Simulation summary

## tetragonal MoHfO4 (I41/amd)
r2SCAN+U results
volume: 10.4 Å³/atom